DFT results

When Hg3Zn3Se4Te2 in #8 (at 1 GPa) is calculated with r²SCAN, the lowest Γ-point phonon frequency excluding acoustic modes (imaginary reported as negative) is 15.55 cm^-1.